MnFe6 (space group C2/m) was studied in MEAM (force field), where its lowest zone-center optical phonon frequency (negative if imaginary) equals 100.0 1/cm.
In2GaAlSb4 (space group Cm) was studied in PBE, where its lowest zone-center optical phonon frequency (negative if imaginary) equals 34.53 1/cm.
Within MACE-MPA-0 (machine-learned potential), Y2Sc3N5 (space group Immm) is found to have a lowest zone-center optical phonon frequency (negative if imaginary) of 140.6 1/cm.
Sc2Nb2AuAg (space group Cm) was studied in PET-OMat-S (machine-learned potential), where its lowest zone-center optical phonon frequency (negative if imaginary) equals 58.90 1/cm.
Within PBE, PtInGa (space group F-43m) is found to have a lowest zone-center optical phonon frequency (negative if imaginary) of 124.5 1/cm.
Within MACE-MPA-0 (machine-learned potential), ScTaO4 (space group I4_1md) is found to have a lowest zone-center optical phonon frequency (negative if imaginary) of 99.75 1/cm.
SrCdGeTe4 (space group P-42m) was studied in PET-OMat-S+D3(BJ) (machine-learned potential), where its lowest zone-center optical phonon frequency (negative if imaginary) equals 33.49 1/cm.
Within PET-MAD-S 1.6+D3(BJ) (machine-learned potential), In3Se2S (space group Cm) is found to have a lowest zone-center optical phonon frequency (negative if imaginary) of 37.86 1/cm.
Within PET-OMAD-S (machine-learned potential), CdAl5 (space group P2/m) is found to have a lowest zone-center optical phonon frequency (negative if imaginary) of 77.92 1/cm.
Within MACE-MPA-0 (machine-learned potential), NbWCr2N2 (space group P4mm) is found to have a lowest zone-center optical phonon frequency (negative if imaginary) of 74.88 1/cm.
TaWMoP3 (space group P3m1) was studied in PBEsol, where its lowest zone-center optical phonon frequency (negative if imaginary) equals 127.5 1/cm.
Cd2Hg3SeTe4 (space group Imm2) was studied in Stillinger-Weber (force field), where its lowest zone-center optical phonon frequency (negative if imaginary) equals 35.92 1/cm.
GaAlNP (space group Cm) was studied in PBEsol, where its lowest zone-center optical phonon frequency (negative if imaginary) equals 82.82 1/cm.
Within PBE, WMnAs (space group P4/nmm) is found to have a lowest zone-center optical phonon frequency (negative if imaginary) of 92.47 1/cm.
Within PET-MAD-S 1.6 (machine-learned potential), TiPdSi2 (space group P21/m) is found to have a lowest zone-center optical phonon frequency (negative if imaginary) of 74.99 1/cm.
Within PET-OMat-S (machine-learned potential), TiMoN (space group P3m1) is found to have a lowest zone-center optical phonon frequency (negative if imaginary) of 169.7 1/cm.